DFT results

Pt2Si on 3C-SiC(110)
functional: r2SCAN meta-GGA
interfacial energy γ: 1.66 J m⁻²

Ni3P (110) on Sn (110)
functional: r2SCAN+rVV10
interfacial work of separation: 1.96 J m⁻²
minimum interfacial distance: 2.43 Å
work function of Ni3P minus that of Sn: 0.32 eV

largely disordered Ta3La/a-HfO2 interface, interfacial oxygen 7 nm⁻²
functional: r2SCAN meta-GGA
remark: a learned potential made the glass; this method failed its lab check
effective workfunction Φ_eff: 3.562 eV

IrO2 (110) (rutile structure) covered by Cu (001)
functional: r2SCAN+rVV10
interfacial work of separation: 2.59 J m⁻²
work of adhesion W_ad (at most 2γ_metal): 2.59 J m⁻²
θ_c: 74 degrees
interface spacing: 1.37 Å

Co2MnSi (111) on LaNbO4 (22-1)
functional: r2SCAN+rVV10
minimum interfacial distance: 1.93 Å
interface dipole potential step ΔV: 0.46 eV

Cu2GeTe3 (010) on InGa3N4 (010) [wurtzite (11-20)]
functional: r2SCAN+rVV10
minimum interfacial distance: 1.92 Å
interface dipole potential step ΔV: 0.12 eV

F-43m CuBr(110) on F-43m SiGe(110), fit 2
functional: r2SCAN+rVV10 with HSE06 band edges
remark: this method missed its lab check
VBO (CuBr − SiGe): -0.53 eV
CBO (CuBr − SiGe): 0.64 eV

CoAsS (010) on KrF2 (101)
functional: r2SCAN+rVV10
interfacial work of separation: 1.73 J m⁻²
minimum interfacial distance: 1.79 Å
interface dipole potential step ΔV: -3.01 eV